{"formula": "monoclinic IrWSe5", "sg": "P21, No. 4", "xc": "r2SCAN+rVV10", "formation energy [eV/atom]": -0.33}